DFT results

## Pd2Al [Pnma], Sb substituting for Pd (site 2 of 2), 1 in 16
r2SCAN-L results
remark: doubtful: it includes the strain energy of another functional's geometry
ΔE_sub: 1.55 eV

## YPd2Si [P6_3/mmc, hexagonal], neutral yttrium self-interstitial (Y_i), 32-atom cell
MS1 results
average DOS within approximately ±0.4 eV of the Fermi level: 0.463 states/eV per atom